First-principles data

hexagonal N<sub>4</sub>RbTi<sub>3</sub> (No. 194) | r2SCAN | volume 12 Å³/atom
monoclinic CdCl<sub>2</sub>H<sub>3</sub>O<sub>3</sub>Y (No. 11) | HSE06+D3 | calculated min. direct gap 2.70 eV | calculated electronic band gap E<sub>g</sub> with SOC included 2.68 eV | theoretical density 3.82 g cm⁻³ | formation energy ΔE<sub>cp</sub> relative to the most competing phases 65 meV atom⁻¹